Computed values

With r2SCAN+SOC, we obtain for a $\mathrm{Ge_{Al}}$ center (13-fold site) in Rh$_{2}$CuAl$_{8}$ (C2/m) (on 1 of 24 sublattice sites) a density of electronic states g(E) within roughly 0.4 eV on either side of the Fermi level of 0.252 states/eV per atom.
Calculations on a $\mathrm{Sc_{Co}}^{0}$ center in ScCo$_{4}$Al$_{8}$ (I4/mmm) (26-atom supercell) with HSE06 hybrid DFT yield a density of electronic states g(E) within roughly 0.4 eV on either side of the Fermi level of 0.336 states/eV per atom.